Calculated properties

## CH₂NH₂–ScSi(010) adsorption system (scandium/silicon surface termination, Miller indices in the c < a < b setting)
rev-vdW-DF2 results
shortest interfacial C–Sc bond, adsorbate C to surface Sc: 2.33 Å
shortest interfacial N–Sc bond, adsorbate N to surface Sc: 2.29 Å
longest intra-adsorbate C-H bond length: 1.11 Å
internal C-N bond length of the adsorbate: 1.51 Å
internal N-H bond length of the adsorbate: 1.03 Å

## bond scission of adsorbed CH₃N(CH₂)NH₂ that gives CH₃N(CH)NH₂* and H* on rhodium (111)
rev-vdW-DF2 results
breaking C-H bond distance at the TS: 1.55 Å
rigid-slab imaginary frequency at the first-order saddle point, given as a positive number: 856 cm-1
net Bader charge on the adsorbate in the activated complex: -0.03 e
zero-point energy correction to the forward activation energy: -0.16 eV

## interstitial O in amorphous In-Ga-Zn oxide (In:Ga:Zn = 1:4:1), at a site where it rests at charge 0 as a peroxide ion, with O bonded to Ga at 1.92 Å, Ga at 1.95 Å, and O bonded to Zn at 2.07 Å, In at 2.25 Å
HSE06 (relaxed in HSE06) results
remark: a learned potential made the glass; not checked against measurements, and a related check on crystals missed; one site in one model
acceptor level (0/-1) below Ec: 1.25 eV
double acceptor level (-1/-2) below Ec: 1.56 eV
transition level (0/-2) above Ev: 1.84 eV
acceptor level (0/-1) above Ev: 2.00 eV
double acceptor level (-1/-2) above Ev: 1.69 eV

## gas-phase reaction Ca(NMe2)2 → Ca(NMe2) + NMe2
PBE0-D3(BJ) results
remark: not checked against measurements
BDE at 298 K: 246.5 kJ mol⁻¹
ΔS_rxn at 298 K and 1 bar: 172 J/(mol K)

## ZrO₂:Cr (Pca2₁, 6.25% cation-site substitution, 1.56% of O sites vacant for charge balance), fully relaxed, one Zr₃₀Cr₂O₆₃ SQS, uniform switching through the tetragonal P4_2/nmc structure
HSE06 on r²SCAN+rVV10 geometries results
remark: not checked against measurements
polarization reversal barrier: 63.5 meV per formula unit

## W (space group Im-3m), in biaxial tension in (111), equal strains in the plane, free along its normal
r²SCAN results
separation r(W–W) of the neighboring atoms pulled apart most when biaxially strained by 10%: 2.973 Å

## Pt₂LuSi₂ (space group I4/mmm, no. 139)
GGA-PBEsol results
remark: not checked against measurements; the lattice has imaginary phonons at 295 K in one or more functionals
ρ₀λ product along a (constant mean free path approximation): 12.7 ×10⁻¹⁶ Ω m²
ρ₀λ product along c (constant mean free path approximation): 8.96 ×10⁻¹⁶ Ω m²
(ρ₀λ)_avg, average over transport directions, constant mean free path: 11.1 ×10⁻¹⁶ Ω m²

## gaseous SiH(OEt)3, name: triethoxysilane
ωB97M-V without VV10//ωB97X-D3(BJ) results
remark: not checked against measurements
isotropic static electronic polarizability: 16.5 Å³

## AlF adsorbed on Al-terminated Al3Ti(110)
r²SCAN+rVV10//rev-vdW-DF2 results
remark: the same calculation in rev-vdW-DF2 missed its lab check on binding energies
harmonic free energy of adsorption at 10 Pa and 200 °C: -1.19 eV
harmonic free energy of adsorption at 10 Pa and 300 °C: -0.97 eV
harmonic free energy of adsorption at 10 Pa and 400 °C: -0.74 eV

## pristine am-InGaZnO₄ surface, O atom (in C5HF6O2; bonded to C, and to Zn of the surface) of reacted hexafluoroacetylacetone (enol) (split into C5HF6O2 (on In and Zn) and H (on O)), areal coverage of 0.86 per square nanometer
r²SCAN on r²SCAN+rVV10 geometries results
remark: one small patch, and a learned potential made the glass; other products may be lower
Bader atomic charge q(O) in the electronic ground state: -1.18 e
final-state partial charge on O from Bader analysis, including the charge of the core hole: -0.72 e
Bader electrons gained by the adsorbate upon core-hole creation (overestimates the charge transfer): 0.26

## bare TiC(100), reaction MoCl5 → MoCl4* + Cl*, 1.21 nm² cell
r²SCAN+rVV10 results
remark: not checked against measurements
reaction energy to the adsorbed products, relative to the separated reactants: -4.68 eV

## formation of NH₂* and adsorbed atomic carbon from CNH₂* on Al-terminated gamma-TiAl(110)
rev-vdW-DF2 results
remark: not checked against measurements
ΔE_rxn (species adsorbed separately): -0.71 eV